Calculated properties

At the r2SCAN+U level, CuRu2O6 (space group Immm, #71) shows a net magnetization of 0.00 μ_B/atom.
According to r²SCAN, the YZr2TaSnC3(0001) surface (space group P63mc, #186) has a surface energy γ of 1.64 J m-2.
According to r²SCAN, Mn12Tl3Al14 (space group P4/mmm, #123) has a ΔHf of -0.23 eV atom⁻¹.
At the r²SCAN level, Lu3AlN (space group Pm-3m, #221) shows a ρ_calc of 9.60 g/cm^3, an energy relative to competing phases of -34 meV per atom, a cohesive energy per atom of 5.33 eV atom⁻¹ and a total density of states (TDOS) at EF of 0.38 per eV per atom.
At the r²SCAN level, Sc6Os6Ga16Sn (space group Fm-3m, #225) shows a V/N of 16.8 Å^3/atom.
According to r²SCAN, the Sr3Al3Ge2SbO14(12-31) surface (space group P321, #150) (remark: may be polar) has a surface energy γ of 1.38 J m-2.
According to r2SCAN+rVV10, YGeCl (space group P4/nmm) has a calculated energy gap of 0.00 eV.
According to r2SCAN+rVV10, Y3MgN (space group Pm-3m, #221) has a Wulff shape elongation of 1, an equilibrium crystal shape (ECS) flatness of 1, a fraction of the Wulff shape covered by the predominant {hkl} family of 62 %, an area-averaged γ of the equilibrium crystal shape (ECS) of 1.29 J m-2, a 5 nm particle formation energy of -0.613 eV atom⁻¹ and an ECS sphericity of 0.92.
According to r²SCAN, an interstitial He atom in Na2GeO3 (space group Cmc21, #36) (remark: in a cell of 24 atoms) has a binding energy of an extra helium atom to the host lattice of -0.49 eV and a lattice volume expansion due to a single helium interstitial of 3.5 Å3.
At the r²SCAN level, the (111) surface of BaPdAl (space group P213) shows a surface energy γ of 0.78 J m-2.
According to r2SCAN+rVV10, the (0001) surface of Te2Se (space group P63mc) has a surface energy γ of 0.19 J m-2.
At the r²SCAN level, Cd4SeS3 (space group R-3m, #166) shows a ΔHf of -0.71 eV atom⁻¹.
At the r2SCAN+U level, Mg8Ni15RhO24 (space group Cm, #8) shows a V/N of 9.3 Å^3/atom.
According to HSE, SrCaW2O8 (space group P-1, #2) has a calculated energy gap of 6.60 eV.
According to r²SCAN, Li2Mg30Zn8O39 (space group Pmm2) has a calculated minimum direct band gap of 0.64 eV.
At the r²SCAN level, K2Nb6P3S6 (space group P-62m, #189) shows a G of 47 GPa and an E-modulus of 118 GPa.
At the r²SCAN level, Na2IrO3 (space group C2/m, #12) shows a ρ_calc of 7.03 g/cm^3, an energy relative to competing phases of 8 meV per atom, a cohesive energy per atom of 4.34 eV atom⁻¹ and a total density of states (TDOS) at EF of 0.11 per eV per atom.
According to HSE, Li8Ca5MgSi4N12 (space group C2/m) has a calculated energy gap of 3.93 eV.
At the r2SCAN+rVV10 level, Cs2GaTaSe4S (space group P21, #4) shows a ΔHf of -1.20 eV atom⁻¹.
According to HSE, MgWN2 (space group P63/mmc, #194) has a net magnetization of 0.00 μ_B/atom.
At the r²SCAN level, the (110) surface of Ba2AlTaO6 (space group Fm-3m) shows an ionization potential (IP) of 6.03 eV.
According to r²SCAN, YbTi8O6 (space group C2/m) has a ρ_calc of 5.65 g/cm^3, an energy relative to competing phases of 52 meV per atom, a cohesive energy per atom of 6.09 eV atom⁻¹ and a total density of states (TDOS) at EF of 0.48 per eV per atom.
At the r2SCAN+rVV10 level, Na6Li6MgO7 (space group R-3, #148) shows a net magnetization of 0.00 μ_B/atom.
At the r²SCAN level, LiBaMgRuSi (space group P4/nmm, #129) shows a ρ_calc of 4.16 g/cm^3, an energy relative to competing phases of 63 meV per atom, a cohesive energy per atom of 3.59 eV atom⁻¹ and a total density of states (TDOS) at EF of 0.56 per eV per atom.